DFT results

transition-state theory on optB88-vdW//r²SCAN+rVV10 predicts that (tert-butylimido)tris(dimethylamido)tantalum adsorbed on a full inhibitor layer of aniline (bound by aniline → C6H6N* + ½ H2; 2.0 per nm²), less one molecule per cell, on bare W(110) (1.48 nm² cell) (remark: not checked against measurements; with estimated vibrations) has a Arrhenius activation energy of molecular desorption (250 °C) of 2.19 eV, a log10 of the rate constant of molecular desorption in s⁻¹ (150 °C) of -2.3, a log10 of the rate constant of molecular desorption in s⁻¹ (250 °C) of 2.7 and a log10 of the rate constant of molecular desorption in s⁻¹ (350 °C) of 6.1. transition-state theory on ωB97M-V//r²SCAN+rVV10 gives HfCl4 adsorbed on a full inhibitor layer of butylamine (bound by BuNH2 → C4H11N*; 1.7 per nm²) on amorphous Si₃N₄, surface groups: 4.3 NH₂/nm² + 4.3 NH/nm² (slab cell with a surface area of 1.16 nm²) (remark: not checked against measurements; one patch of a glass that a learned potential made; the slab has a lower form; with estimated vibrations) a Arrhenius activation energy of molecular desorption (250 °C) of 2.59 eV, a log10 of the rate constant of molecular desorption in s⁻¹ (150 °C) of -12.1, a log10 of the rate constant of molecular desorption in s⁻¹ (250 °C) of -6.2 and a log10 of the rate constant of molecular desorption in s⁻¹ (350 °C) of -2.2. transition-state theory on r²SCAN+rVV10 predicts that B2H6 adsorbed on methylated amorphous SiO2 (a model of SiOCH), with 2.8 Si-CH3 and 1.4 OH per nm² (1.45 nm² cell) (remark: not checked against measurements; one patch of a glass that a learned potential made; the slab may have a lower form) has a Arrhenius activation energy of molecular desorption (250 °C) of 0.28 eV, a log10 of the prefactor of molecular desorption in s⁻¹ (250 °C) of 14.8, a log10 of the rate constant of molecular desorption in s⁻¹ (150 °C) of 11.4, a log10 of the rate constant of molecular desorption in s⁻¹ (250 °C) of 12.0, a log10 of the rate constant of molecular desorption in s⁻¹ (350 °C) of 12.5 and a log10 of the rate constant of molecular desorption in s⁻¹ (450 °C) of 12.7. transition-state theory on r²SCAN+rVV10 predicts that (cyclopentadienyl)tris(dimethylamido)hafnium adsorbed on a full inhibitor layer of methanesulfonic acid (bound by MeSO3H → CH3SO3* + ½ H2; 5.7 per nm²) on clean ruthenium (0001) surface (slab cell with a surface area of 1.57 nm²) (remark: not checked against measurements; with estimated vibrations) has a Arrhenius activation energy of molecular desorption (250 °C) of 0.65 eV, a log10 of the prefactor of molecular desorption in s⁻¹ (250 °C) of 19.1, a log10 of the rate constant of molecular desorption in s⁻¹ (150 °C) of 11.3 and a log10 of the rate constant of molecular desorption in s⁻¹ (250 °C) of 12.8. transition-state theory on rev-vdW-DF2//r²SCAN+rVV10 gives 1,2,4-triazole adsorbed on amorphous HfO₂ with 6.7×10¹⁴ OH/cm² (slab cell with a surface area of 1.19 nm²) (remark: not checked against measurements; one patch of a glass that a learned potential made) a Arrhenius activation energy of molecular desorption (250 °C) of 1.19 eV, a log10 of the rate constant of molecular desorption in s⁻¹ (150 °C) of 3.1, a log10 of the rate constant of molecular desorption in s⁻¹ (250 °C) of 5.8, a log10 of the rate constant of molecular desorption in s⁻¹ (350 °C) of 7.7 and a log10 of the rate constant of molecular desorption in s⁻¹ (450 °C) of 9.0. transition-state theory on optB88-vdW//r²SCAN+rVV10 predicts that MoO2Cl2 adsorbed on a full inhibitor layer of butanal (bound by butanal → C4H7O* + ½ H2; 5.6 per nm²), less one molecule per cell, on clean (100) surface of TiN (slab cell with a surface area of 1.78 nm²) (remark: not checked against measurements; with estimated vibrations) has a Arrhenius activation energy of molecular desorption (400 °C) of 1.79 eV, a log10 of the rate constant of molecular desorption in s⁻¹ (250 °C) of 1.9, a log10 of the rate constant of molecular desorption in s⁻¹ (400 °C) of 5.7 and a log10 of the rate constant of molecular desorption in s⁻¹ (550 °C) of 8.2. transition-state theory on HSE06-D3(BJ)//r²SCAN+rVV10 predicts that HfCl4 adsorbed on a full inhibitor layer of acetic acid (bound by AcOH + OH* → C2H3O2* + H2O; 5.4 per nm²) on amorphous Al2O3 with 7.2 OH per nm² (1.11 nm² cell) (remark: not checked against measurements; one patch of a glass that a learned potential made; the reference layer relaxed to a lower form; the slab has a lower form; with estimated vibrations) has a Arrhenius activation energy of molecular desorption (250 °C) of 1.76 eV, a log10 of the rate constant of molecular desorption in s⁻¹ (150 °C) of -2.2, a log10 of the rate constant of molecular desorption in s⁻¹ (250 °C) of 1.8 and a log10 of the rate constant of molecular desorption in s⁻¹ (350 °C) of 4.5.